[ωB97X-D3(BJ)] gas-phase conversion of SiCl(CH3)3 to SiI(CH3)3 via protonolysis by HI with release of HCl: Si-I distance (new bond in the first product) = 2.45 Å, Si-I Mayer bond order (new bond in the first product) = 1.06, Hirshfeld charge on the Si in the first product = 0.35 e, H-Cl distance (new bond in the second product) = 1.28 Å, H-Cl Mayer bond order (new bond in the second product) = 0.99
[ωB97X-D3(BJ)] the gas-phase abstraction SiH2I2 + SiH3 → SiH2I + SiH3I: Si-I distance (new bond in the second product) = 2.42 Å, Si-I Mayer bond order (new bond in the second product) = 1.14, Hirshfeld charge on the Si in the second product = 0.28 e
[ωB97X-D3(BJ)] gas-phase silylation TS for SiH2I2 + SiH4 → SiH3SiH2I + HI, on the singlet potential energy surface: Si-I distance (breaking bond) = 2.93 Å, Si-I Mayer bond order (breaking bond) = 0.51, H-Si distance (breaking bond) = 1.73 Å, H-Si Mayer bond order (breaking bond) = 0.34, Si-Si distance (forming bond) = 2.59 Å, Si-Si Mayer bond order (forming bond) = 0.48
[ωB97X-D3(BJ)] gas-phase ligand exchange between SiH2Cl2 and AlI3 to form SiH2ClI and AlClI2: Si-I distance (new bond in the first product) = 2.41 Å, Si-I Mayer bond order (new bond in the first product) = 1.18, Hirshfeld charge on the Si in the first product = 0.30 e
[ωB97X-D3(BJ)] gas-phase ligand exchange between SiH3N(CH3)2 and SiH2I2 to form SiH3I and SiH2IN(CH3)2: Si-I distance (new bond in the first product) = 2.42 Å, Si-I Mayer bond order (new bond in the first product) = 1.14, Hirshfeld charge on the Si in the first product = 0.28 e, Si-N distance (new bond in the second product) = 1.70 Å, Si-N Mayer bond order (new bond in the second product) = 1.20, Hirshfeld charge on the Si in the second product = 0.32 e
[ωB97X-D3(BJ)] gaseous SiI2⁻, doublet, anion of: diiodosilylene: Si-I distance (center to ligand) = 2.578 Å, I-Si-I angle = 98 degrees
[PBE0-D3(BJ)] gaseous SiI(NMe2)3: Si-I distance (centre to ligand) = 2.524 Å, Si-N distance (centre to ligand) = 1.702 Å, intrinsic atomic orbital charge on the central Si = 1.29 e, Bader charge on the central Si = 2.97 e
[ωB97X-D3(BJ)] gas-phase ligand exchange SiH2I2 + SiH2Cl2 → SiH2ClI + SiH2ClI: Si-I distance (reacting bond in the first reactant) = 2.41 Å, Si-I Mayer bond order (reacting bond in the first reactant) = 1.18, Hirshfeld charge on the Si in the first reactant = 0.24 e, Si-Cl distance (reacting bond in the second reactant) = 2.04 Å, Si-Cl Mayer bond order (reacting bond in the second reactant) = 1.18, Hirshfeld charge on the Si in the second reactant = 0.35 e
[ωB97X-D3(BJ)] gas-phase transition state leading from HfI4 + SiF(OSiH3)3 to HfFI3 + SiI(OSiH3)3, singlet path; second reactant: a molecular model of a fluoride; surface modeled: silica (remark: another of the model's groups binds in the highest saddle, which may lie too low): Si-I distance (forming bond) = 2.73 Å, Si-I Mayer bond order (forming bond) = 0.60
[ωB97X-D3(BJ)] gaseous SiI(NMe2)2⁺, singlet, cation of: bis(dimethylamido)iodosilicon: Si-I distance = 2.336 Å, Si-N distance (center to ligand) = 1.654 Å, I-Si-N angle = 119 degrees, N-Si-N angle = 122 degrees
[ωB97X-D3(BJ)] gas-phase ligand exchange between SiH3N(CH3)2 and AlI3 to form SiH2IN(CH3)2 and AlHI2: Si-I distance (new bond in the first product) = 2.45 Å, Si-I Mayer bond order (new bond in the first product) = 1.09, Hirshfeld charge on the Si in the first product = 0.32 e, Al-H distance (new bond in the second product) = 1.57 Å, Al-H Mayer bond order (new bond in the second product) = 0.96, Hirshfeld charge on the Al in the second product = 0.41 e
[ωB97X-D3(BJ)] gaseous SiI3⁺, singlet, cation of: triiodosilyl radical: Si-I distance (center to ligand) = 2.315 Å, I-Si-I angle = 120 degrees
[ωB97X-D3(BJ)] gas-phase conversion of SiH(CH3)3 to SiI(CH3)3 via protonolysis by HI with release of H2: Si-I distance (new bond in the first product) = 2.45 Å, Si-I Mayer bond order (new bond in the first product) = 1.06, Hirshfeld charge on the Si in the first product = 0.35 e, H-H distance (new bond in the second product) = 0.76 Å, H-H Mayer bond order (new bond in the second product) = 1.00
[PBE0-D3(BJ)] gaseous SiH2I2: Si-I distance = 2.43 Å, Si-H distance = 1.48 Å
[ωB97X-D3(BJ)] the transition state of the gas-phase ligand exchange HfI4 + Si2H6 → HfHI3 + SiH3SiH2I, singlet path: Si-I distance (forming bond) = 2.69 Å, Si-I Mayer bond order (forming bond) = 0.69